Calculated properties

## free-standing (010) slab of polar orthorhombic (Pca21) HfO2 with 6 cation layers, polar c axis, 2 NH substituting for O per face in a 26 Å² surface cell
HSE06 on r²SCAN+rVV10 geometries results
remark: not checked against measurements; sensitive to the arrangement of H; the k-mesh can miss a band edge
electron affinity (from the bulk band edge, mean of both faces): 0.45 eV